Compound; Symmetry; Case; Method; Remark; Result
NiAl; Pm-3m; Ru on Al's site, rich limits set by the pure elements or spontaneous vacancies, ignoring other compounds; RPBE on r2SCAN geometries; not checked against measurements; "dissolution energy of Ru from bulk Ru (Ni-rich) 0.72 eV; dissolution energy of Ru from bulk Ru (Al-rich) 1.76 eV"
amorphous In-Ga-Zn-O (In:Ga:Zn = 1:2:1); -; "H atom (of a hydroxyl; nearest O at 0.990 and 1.69 Å; its O has Zn at 2.06 Å (which has 4 O), In at 2.21 Å (5 O), In at 2.37 Å (5 O)) at interstitial H (charge -1; as a hydroxyl; nearest metals Zn at 2.3 Å, Zn at 2.4 Å, Ga at 2.5 Å, In at 2.7 Å and In at 3.0 Å)"; r2SCAN; "such values missed their lab check, which had only other elements; a learned potential made the glass; metals trap two of the electrons, and in HSE06 such forms are almost never as stable as charge +1"; "nuclear quadrupole coupling constant C_Q of ²H 0.218 MHz; η (EFG) 0.08"
dissociation of adsorbed SiCl₂ into adsorbed SiCl and Cl on Rh(111); -; -; harmonic transition-state theory on optB88-vdW//rev-vdW-DF2; the same calculation in rev-vdW-DF2 missed its lab check on barriers; "log10 of the forward rate coefficient in s⁻¹ at 200 °C 11.6; log10 of the forward rate coefficient in s⁻¹ at 300 °C 11.8; log10 of the forward rate coefficient in s⁻¹ at 400 °C 11.9; log10 k_b (s⁻¹ per site, unit coverages) at 300 °C 7.6; base-10 logarithm of the reactive sticking coefficient at 300 °C 0.0"
β-Ga2O3; C2/m; Ti on Ga's site next to interstitial O, in its lowest form at each charge; r2SCAN; not checked against measurements; "(+1/-1) defect level above the top of the valence band 1.53 eV; rate of change with pressure of E_T − E_V for the (+1/-1) level 15 meV/GPa; pressure coefficient of the (+1/-1) transition level relative to the conduction band, as depth below the CBM 30 meV/GPa"
Σ15 (5-12)[11-2] symmetric tilt grain boundary in fcc Ag; -; -; RPBE; the same calculation in r2SCAN missed its lab check; GBE (grain boundary energy) 0.430 J/m²
clean Ge(100)-p(2×2) with buckled dimers; -; Cl atom (bonded to Ge of the surface) of reacted BCl3 (split into BCl2 (on Ge) and Cl (on Ge)), surface coverage 0.78 nm⁻²; r2SCAN on r2SCAN+rVV10 geometries; other products may be lower; "ground-state Bader charge of Cl -0.57 e; atoms-in-molecules (AIM) charge on Cl with the core vacancy present and its charge counted 0.07 e; gain in QTAIM electron population of the adsorbate due to the core hole (exaggerates the charge transfer) 0.31"
adsorbate-free Si(001)-(2x1); -; "band of the symmetric Si-Cl stretch of Cl bonded to Si (mixed with the Si-Si stretch of SiH bonded to two Cl and Si; one mode per cell) at the reacting site after the step SiH2Cl2(g) → SiHCl2* + H* (at the two atoms of one dimer (bare Si and bare Si)), cell area 2.4 nm²"; PBEsol; "not checked against measurements; the product may have lower forms; rough, from few k-points"; per-cell infrared absorption intensity summed over x and y in the surface plane 0.3 km/mol
Cu2O(100) with 5.6 bridging OH per nm² (a model of copper's native oxide), carrying the product of O-H* + RuO4 → O-RuO3(OH)*; -; reaction RuO3(OH)* + H2 → RuHO2(OH)2*, 1.43 nm² supercell; HSE06-D3(BJ)//r2SCAN+rVV10; "not checked against measurements; a spin crossing wasn't calculated; the precursor's own reaction is doubtful"; "activation barrier from the adsorbed state 1.53 eV; energy of the transition state with respect to the separated reactants 1.42 eV"
amorphous InGaZnO4 of low density (5.53 g/cm³); -; "O atom (bonded to 1 Ga and 2 Zn; 2.66 Å from the defect) at interstitial H (charge -1; as H on metal; nearest metals Zn at 1.6 Å, Zn at 1.7 Å, In at 3.2 Å, In at 3.4 Å and Zn at 3.4 Å)"; HSE06 on r2SCAN geometries; "such values missed their lab check; a learned potential made the glass; usually not the lowest form at this charge"; ¹⁷O C_Q 6.34 MHz
the aqueous conversion of [Ni(OH)(H2O)5]⁺ (octahedral, triplet) to [Ni(OH)(H2O)4]⁺ (square pyramidal, triplet); -; balanced by liquid water; r2SCAN-D4/SMD//B3LYP-D4 with no outer waters; not checked against measurements; ΔG°(25 °C) 23.5 kJ/mol
W(110) (clean surface); -; Ru atom (bonded to 4 O) of intact adsorbed RuO4, surface coverage 0.88 nm⁻²; r2SCAN+rVV10; "partly dissociated, with a bond stretched by over 18%; at best metastable, as a reacted form is lower"; "shortest Ru–O bond length 1.64 Å; largest bonded Ru–O distance 2.10 Å; height relative to the topmost heavy atom of the surface before adsorption 2.7 Å"
the gas-phase dissociative electron attachment e⁻ + GeMe3(OH) → GeMe3⁻ + OH; -; -; r2SCAN-D4//ωB97X-D3(BJ); not checked against measurements; thermodynamic energy threshold E_thr at 0 K 3.27 eV